Calculations on BaPt3 [R-3m] with PET-OMat-S (machine-learned potential) yield a wavenumber of the lowest-lying optical phonon at the Brillouin zone centre (negative if imaginary) of 19.64 cm⁻¹.

Calculations on Ca₂In₂S₅ [P-3m1, No. 164] (+0.8% equibiaxial strain in (0001)) with rVV10 yield a wavenumber of the lowest-lying optical phonon at the Brillouin zone centre (negative if imaginary) of 31.04 cm⁻¹.

Calculations on TiRhNiCu [Pmmm, No. 47] (constrained to the HfRhNiCu lattice) with OFR2 yield a theoretical Eg of 0.00 eV.

Calculations on Cu3Au-type MnNi₃ (uniaxial [110] strain of +2%, laterally clamped) with HSE06 yield a magnetic moment per atom of 1.47 μB/atom. Experiment gives unstrained MnNi3 (Cu3Au type, Pm-3m) a saturation moment per atom of 1.1 μB (0 K, ordered).

Calculations on ordered InP₀.₂As₀.₈ [I-4m2, No. 119] with LDA yield a volume of 27.1 Å³ per atom.

Calculations on ZrTi3Si4 [Cm] (-1% uniaxial strain along [100]) with r²SCAN (remark: without LO-TO splitting) yield a maximum zone-center phonon frequency (no LO-TO splitting) of 468 cm⁻¹.

Calculations on Si₆CSn₂Ge₃ [C2, No. 5] (+0.8% equibiaxial strain in (001)) with HISS yield a theoretical Eg^dir of 0.753 eV, a ΔE vs. the undeformed cell of 1.635 meV atom⁻¹ and a mean in-plane stress σ∥ (positive = tensile) of 1.599 GPa.

With MS-PBEl, we obtain for Pt₂ZnB [Imma, No. 74] (remark: doubtful: it includes the strain energy of another functional's geometry) a formation enthalpy of -0.12 eV atom⁻¹.

With PBEsol, we obtain for Ir₂Cu₂Pt [C2/m, No. 12] (remark: doubtful: it relaxed to a cell whose proportions differ from the given one's by over 8%) an elastic tensor component C33 of 423.4 GPa, an elastic tensor component C44 of 83.70 GPa, a VRH Poisson's ratio of 0.310, a polycrystalline longitudinal elastic wave velocity vl of 4.916 km/s, a transverse elastic wave velocity in the polycrystal of 2.580 km/s and a Debye temperature from elastic constants of 362.0 K.

With HSE06, we obtain for MgZr₃As [Pm-3m, No. 221] a near-Fermi-level density of states (DOS, window half-width ≈ 0.2 eV) of 0.593 states/eV per atom, a Hill shear modulus of 46.24 GPa, a polycrystalline Young's modulus (Hill) of 119.2 GPa, an elastic tensor component C11 of 237.7 GPa, an elastic tensor component C12 of 22.19 GPa and an elastic tensor component C44 of 24.08 GPa.

Calculations on Ti₅MoN₆ [P-3m1, No. 164] with r2SCAN+SOC yield a near-Fermi-level density of states (DOS, window half-width ≈ 0.4 eV) of 0.465 states/eV per atom.

With MACE-MPA-0 (machine-learned potential), we obtain for TiNi₂P₂ [P-3m1, No. 164] a Hill shear modulus of 68.83 GPa, a polycrystalline Young's modulus (Hill) of 178.4 GPa, an elastic tensor component C11 of 231.4 GPa, an elastic tensor component C12 of 106.0 GPa, an elastic tensor component C13 of 96.44 GPa and an elastic tensor component C33 of 253.1 GPa.